At the r2SCAN+rVV10 level, K1 N1 Zn1 (P63/mmc, no. 194) shows a net magnetic moment of 0.0 μB/atom.

At the r²SCAN level, O4 Ru1 Sr1 (Cmc21, no. 36) shows a density of 5.02 g/cm³ and a cohesive energy of 5.01 eV/atom.

At the r²SCAN level, La6Mn4P4O7 (Cm) shows a volume of 18 Å³/atom.

According to GGA-PBE, B4 Os4 Pb1 (P42/n, no. 86) has a formation energy of 0.1 eV/atom.

According to r²SCAN, sodium lutetium fluoride (P3, no. 143) has a bulk modulus of 91 GPa.

At the r²SCAN level, LiEuS2 (R-3m) shows a largest atomic moment of 6.31 μB, a magnetisation of 0.82 T, a size of the spin polarisation at Fermi level of 100 % and a lead of parallel spins over the best other order of 8 meV per magnetic atom.

As measured, LaTl3 (Pm-3m) has a formation enthalpy of -181 kJ/mol (AuCu3 type, 298 K, calorimetry). At the r²SCAN level, L12 LaTl3 shows a formation energy of -0.4 eV/atom.

According to GGA-PBE, B1 H1 Sc1 (R-3m, no. 166) has a bulk modulus of 142 GPa.

At the r2SCAN+D4 level, Cl8 N4 P4 (P-4, no. 81) shows a net magnetic moment of 0.0 μB/atom.

According to r²SCAN, Ca3 Ge4 Ir4 (I-43m, no. 217) has a net magnetic moment of 0.0 μB/atom.

At the r2SCAN+rVV10 level, Be1 F4 Sn1 (P21/m, no. 11) shows a density of 4.07 g/cm³, an energy above competing phases of 7 meV/atom and a cohesive energy of 4.79 eV/atom.

According to r²SCAN, Bi1 Li2 Mg1 (Fm-3m, no. 225) has a density of 4.93 g/cm³, an energy above competing phases of 165 meV/atom, a cohesive energy of 2.14 eV/atom and a states at Fermi level of 0.32 per eV per atom.